First-principles data

hybrid DFT (HSE06) predicts that Cl_As in GaAs (charge +1, spin 1/2, about C3v symmetry, nucleus: As with 4 Ga at 2.44 to 2.46 Å, 2.46 Å from the atom with the most spin, mean of 3 alike) (remark: this charge is never the stable one) has a ⁷⁵As nuclear quadrupole coupling constant of -10.9 MHz, an electric field gradient asymmetry parameter of 0.04, a Voronoi atomic spin population ρ of 0.058 electrons, a l = 0 projected spin population in the atom's PAW sphere of 0.006 electrons, a PAW-sphere p spin population of the atom of 0.019 electrons and a d-projected spin magnetization within the atom's PAW sphere of 0.003 electrons.